| Compound | Theory | Remark | E_c − E_F at the interface [eV] | E_F − E_v at the interface [eV] |
|---|---|---|---|---|
| D019 Ti3Al(10-10)/tetragonal Ca4As2O(001) | r2SCAN+rVV10 with HSE06 band edges | this method failed a lab check: a barrier's change between two metals on one substrate | 0.17 | 1.69 |
| As(0001) contact to monolayer WSSe (S side down) | r2SCAN+rVV10 with HSE06 band edges | this method failed a lab check: a barrier's change between two contacts, against spectra | 0.352 | 1.578 |
| I4/mmm MoSi2(101) on P-43m Cu3VS4(110) | r2SCAN+rVV10 with HSE06 band edges | this method failed a lab check: a barrier's change between two metals on one substrate | 0.70 | 1.30 |
| film of YB2 on ZnS(110) | r2SCAN with HSE06 band edges | this method failed its lab check | 1.31 | 2.05 |